Computed values

DFT-PBEsol predicts that AgZn2Ga [P4/mmm] (remark: doubtful: the k-mesh, or the interpolation on it, may be too coarse) has a density of states within about 0.4 eV of the Fermi level of 0.261 states/eV per atom.